Computed values

We ran r²SCAN+rVV10 on K2SiS3 [C2/m] and found that its conduction-band effective mass is 0.87 m0.

We ran r²SCAN on RbHSO<sub>4</sub> (rubidium hydrogen sulfate) [No. 14] and found that its conduction-band effective mass is 0.52 m0.

We ran r²SCAN+U+rVV10 on NiRe<sub>2</sub>O<sub>8</sub> (nickel perrhenate) [No. 12] and found that its conduction-band effective mass is 4.10 m0.

We ran r²SCAN on LiCaMnH<sub>8</sub> [No. 82] and found that its conduction-band effective mass is 1.60 m0.